We ran r2SCAN on a Zn atom (bonded to 5 O; 2.62 Å from the defect) at interstitial H (charge -1; as a hydroxyl; nearest metals Zn at 2.5 Å, Zn at 2.6 Å, In at 2.6 Å, In at 2.8 Å and Ga at 2.9 Å) in amorphous-phase InGaZnO4 (remark: not checked against measurements; a learned potential made the glass; metals trap two of the electrons, and in HSE06 such forms are almost never as stable as charge +1; includes a lasting rearrangement of the glass; without the cell's charged background, about 0.2 eV higher per unit of positive charge; with the core hole its sign may differ) and found that its initial-state Zn 1s core-level shift (CLS) from the mean Zn binding energy in the defect-free film is -0.41 eV and its initial-state Zn 1s core-level binding energy shift relative to the same atom in the defect-free structure is -0.58 eV.